Ge, substitutional W atom (W_Ge), experimental lattice constant, charge state 0, spin S = 1, near-Td point symmetry
functional: r²SCAN on HSE06 geometries
net unpaired spin on all germanium atoms combined: 0.34 electrons
net unpaired spin on all tungsten atoms combined: 1.66 electrons